## elemental silicon (Fd-3m), S on an interstitial site at the 90° Lomer dislocation, Burgers vector 1/2⟨110⟩, line along ⟨110⟩, glide plane (001), core structure: 5/7 ring, one defect per 15.4 Å of line
HSE06 on r2SCAN geometries results
remark: the same calculation in r2SCAN missed its lab check; the crystal between the cell's cores is strongly sheared
binding energy to the dislocation in charge state 0 (positive = attractive): 2.80 eV

## GaAs (F-43m), C on Ga's site at the Ga core of the 90° Shockley partial, Burgers vector 1/6⟨112⟩, line along ⟨110⟩, glide plane (111), core structure: glide set, with the double-period reconstruction, one defect per 16.0 Å of line
r2SCAN results
remark: this method missed its lab check in Si; includes the potential of a charged line, which depends on the cell
binding energy to the dislocation in charge state +1 (positive = attractive): 1.23 eV